According to ωB97M-V with measured sublimation enthalpies, the reaction Ru(cymene)(chd)(g) + 32 H2O(g) → Ru(s) + 16 CO2(g) + 43 H2(g) (chd: 1,3-cyclohexadiene, cymene: p-cymene) (remark: this method missed its lab check) has an enthalpy of reaction at 298 K of 14.19 eV.
At the CCSD(T) with measured sublimation enthalpies level, the reaction MoO2(acac)2(g) + 1/3 (CH3)2NNH2(g) → Mo(s) + 1/3 CH3NCH2(g) + 11/3 CH3CHO(g) + 1/3 HCN(g) + 7/3 CO(g) (acac: acetylacetonate) shows an enthalpy of reaction at 298 K of 3.95 eV.